[G0W0@ωB97X-D3(BJ)//ωB97X-D3(BJ)] gaseous MnO, name: manganese monoxide (remark: not checked against measurements): binding energy of occupied level 1, counted from the highest, with levels of like energy grouped = 8.9 eV, binding energy of occupied level 2, counted from the highest, with levels of like energy grouped = 8.9 eV, binding energy of occupied level 3, counted from the highest, with levels of like energy grouped = 10.2 eV, binding energy of occupied level 4, counted from the highest, with levels of like energy grouped = 11.1 eV, binding energy of occupied level 5, counted from the highest, with levels of like energy grouped = 12.4 eV, binding energy of occupied level 6, counted from the highest, with levels of like energy grouped = 12.4 eV
[G0W0@ωB97X-D3(BJ)//ωB97X-D3(BJ)] gaseous CFCl3, name: trichlorofluoromethane: binding energy of occupied level 1, counted from the highest, with levels of like energy grouped = 11.9 eV, binding energy of occupied level 2, counted from the highest, with levels of like energy grouped = 12.3 eV, binding energy of occupied level 3, counted from the highest, with levels of like energy grouped = 13.1 eV, binding energy of occupied level 4, counted from the highest, with levels of like energy grouped = 13.5 eV, binding energy of occupied level 5, counted from the highest, with levels of like energy grouped = 15.2 eV, binding energy of occupied level 6, counted from the highest, with levels of like energy grouped = 18.4 eV
[G0W0@ωB97X-D3(BJ)//ωB97X-D3(BJ)] gaseous RhBr(CO)2, name: bromodicarbonylrhodium (remark: not checked against measurements): binding energy of occupied level 1, counted from the highest, with levels of like energy grouped = 9.4 eV, binding energy of occupied level 2, counted from the highest, with levels of like energy grouped = 9.5 eV, binding energy of occupied level 3, counted from the highest, with levels of like energy grouped = 9.7 eV, binding energy of occupied level 4, counted from the highest, with levels of like energy grouped = 10.7 eV, binding energy of occupied level 5, counted from the highest, with levels of like energy grouped = 11.2 eV, binding energy of occupied level 6, counted from the highest, with levels of like energy grouped = 11.2 eV
[G0W0@ωB97X-D3(BJ)//ωB97X-D3(BJ)] gaseous Mo(CO)3(PH3), name: tricarbonyl(phosphine)molybdenum (remark: not checked against measurements): binding energy of occupied level 1, counted from the highest, with levels of like energy grouped = 7.6 eV, binding energy of occupied level 2, counted from the highest, with levels of like energy grouped = 7.7 eV, binding energy of occupied level 3, counted from the highest, with levels of like energy grouped = 11.5 eV, binding energy of occupied level 4, counted from the highest, with levels of like energy grouped = 13.8 eV, binding energy of occupied level 5, counted from the highest, with levels of like energy grouped = 14.3 eV, binding energy of occupied level 6, counted from the highest, with levels of like energy grouped = 14.3 eV
[G0W0@ωB97X-D3(BJ)//ωB97X-D3(BJ)] gaseous CO2, name: carbon dioxide: binding energy of occupied level 1, counted from the highest, with levels of like energy grouped = 13.9 eV, binding energy of occupied level 2, counted from the highest, with levels of like energy grouped = 18.0 eV, binding energy of occupied level 3, counted from the highest, with levels of like energy grouped = 18.2 eV, binding energy of occupied level 4, counted from the highest, with levels of like energy grouped = 19.4 eV
[G0W0@ωB97X-D3(BJ)//ωB97X-D3(BJ)] gaseous InO2, name: indium dioxide (remark: not checked against measurements): binding energy of occupied level 1, counted from the highest, with levels of like energy grouped = 10.0 eV, binding energy of occupied level 2, counted from the highest, with levels of like energy grouped = 11.6 eV, binding energy of occupied level 3, counted from the highest, with levels of like energy grouped = 12.5 eV, binding energy of occupied level 4, counted from the highest, with levels of like energy grouped = 13.4 eV, binding energy of occupied level 5, counted from the highest, with levels of like energy grouped = 14.1 eV, binding energy of occupied level 6, counted from the highest, with levels of like energy grouped = 14.7 eV
[G0W0@ωB97X-D3(BJ)//ωB97X-D3(BJ)] gaseous B(OiPr), name: isopropoxoboron: binding energy of occupied level 1, counted from the highest, with levels of like energy grouped = 9.1 eV, binding energy of occupied level 2, counted from the highest, with levels of like energy grouped = 12.6 eV, binding energy of occupied level 3, counted from the highest, with levels of like energy grouped = 12.8 eV, binding energy of occupied level 4, counted from the highest, with levels of like energy grouped = 14.0 eV, binding energy of occupied level 5, counted from the highest, with levels of like energy grouped = 14.3 eV, binding energy of occupied level 6, counted from the highest, with levels of like energy grouped = 14.8 eV
[G0W0@ωB97X-D3(BJ)//ωB97X-D3(BJ)] gaseous OsO4, name: osmium tetroxide (remark: not checked against measurements): binding energy of occupied level 1, counted from the highest, with levels of like energy grouped = 12.8 eV, binding energy of occupied level 2, counted from the highest, with levels of like energy grouped = 13.6 eV, binding energy of occupied level 3, counted from the highest, with levels of like energy grouped = 15.0 eV, binding energy of occupied level 4, counted from the highest, with levels of like energy grouped = 17.4 eV, binding energy of occupied level 5, counted from the highest, with levels of like energy grouped = 17.6 eV, binding energy of occupied level 6, counted from the highest, with levels of like energy grouped = 30.8 eV
[G0W0@ωB97X-D3(BJ)//ωB97X-D3(BJ)] gaseous Al(OSiH3), name: (siloxo)aluminium: binding energy of occupied level 1, counted from the highest, with levels of like energy grouped = 9.2 eV
[G0W0@ωB97X-D3(BJ)//ωB97X-D3(BJ)] gaseous NiOI, name: iodooxonickel (remark: not checked against measurements): binding energy of occupied level 1, counted from the highest, with levels of like energy grouped = 9.9 eV, binding energy of occupied level 2, counted from the highest, with levels of like energy grouped = 9.9 eV, binding energy of occupied level 3, counted from the highest, with levels of like energy grouped = 11.2 eV, binding energy of occupied level 4, counted from the highest, with levels of like energy grouped = 11.4 eV, binding energy of occupied level 5, counted from the highest, with levels of like energy grouped = 11.7 eV, binding energy of occupied level 6, counted from the highest, with levels of like energy grouped = 11.9 eV
[G0W0@ωB97X-D3(BJ)//ωB97X-D3(BJ)] gaseous SeH, name: selenium monohydride (remark: not checked against measurements): binding energy of occupied level 1, counted from the highest, with levels of like energy grouped = 9.6 eV, binding energy of occupied level 2, counted from the highest, with levels of like energy grouped = 10.0 eV, binding energy of occupied level 3, counted from the highest, with levels of like energy grouped = 11.3 eV, binding energy of occupied level 4, counted from the highest, with levels of like energy grouped = 13.6 eV, binding energy of occupied level 5, counted from the highest, with levels of like energy grouped = 14.0 eV, binding energy of occupied level 6, counted from the highest, with levels of like energy grouped = 21.9 eV
[G0W0@ωB97X-D3(BJ)//ωB97X-D3(BJ)] gaseous TaCl3(OMe), name: trichloro(methoxo)tantalum (remark: not checked against measurements): binding energy of occupied level 1, counted from the highest, with levels of like energy grouped = 7.2 eV, binding energy of occupied level 2, counted from the highest, with levels of like energy grouped = 11.4 eV, binding energy of occupied level 3, counted from the highest, with levels of like energy grouped = 11.6 eV, binding energy of occupied level 4, counted from the highest, with levels of like energy grouped = 11.7 eV, binding energy of occupied level 5, counted from the highest, with levels of like energy grouped = 12.2 eV, binding energy of occupied level 6, counted from the highest, with levels of like energy grouped = 12.2 eV
[G0W0@ωB97X-D3(BJ)//ωB97X-D3(BJ)] gaseous GaH(OtBu), name: (tert-butoxo)hydridogallium (remark: not checked against measurements): binding energy of occupied level 1, counted from the highest, with levels of like energy grouped = 7.9 eV, binding energy of occupied level 2, counted from the highest, with levels of like energy grouped = 10.1 eV, binding energy of occupied level 3, counted from the highest, with levels of like energy grouped = 10.3 eV, binding energy of occupied level 4, counted from the highest, with levels of like energy grouped = 10.8 eV, binding energy of occupied level 5, counted from the highest, with levels of like energy grouped = 12.0 eV, binding energy of occupied level 6, counted from the highest, with levels of like energy grouped = 12.5 eV
[G0W0@ωB97X-D3(BJ)//ωB97X-D3(BJ)] gaseous GeCl3, name: trichlorogermyl radical (remark: not checked against measurements): binding energy of occupied level 1, counted from the highest, with levels of like energy grouped = 9.9 eV, binding energy of occupied level 2, counted from the highest, with levels of like energy grouped = 12.1 eV, binding energy of occupied level 3, counted from the highest, with levels of like energy grouped = 12.3 eV, binding energy of occupied level 4, counted from the highest, with levels of like energy grouped = 12.5 eV, binding energy of occupied level 5, counted from the highest, with levels of like energy grouped = 12.8 eV, binding energy of occupied level 6, counted from the highest, with levels of like energy grouped = 13.2 eV
[G0W0@ωB97X-D3(BJ)//ωB97X-D3(BJ)] gaseous SnBr2, name: tin dibromide: binding energy of occupied level 1, counted from the highest, with levels of like energy grouped = 9.7 eV
[G0W0@ωB97X-D3(BJ)//ωB97X-D3(BJ)] gaseous SiClBr, name: bromochlorosilylene: binding energy of occupied level 1, counted from the highest, with levels of like energy grouped = 9.9 eV, binding energy of occupied level 2, counted from the highest, with levels of like energy grouped = 11.1 eV, binding energy of occupied level 3, counted from the highest, with levels of like energy grouped = 11.4 eV, binding energy of occupied level 4, counted from the highest, with levels of like energy grouped = 12.9 eV, binding energy of occupied level 5, counted from the highest, with levels of like energy grouped = 13.7 eV, binding energy of occupied level 6, counted from the highest, with levels of like energy grouped = 16.8 eV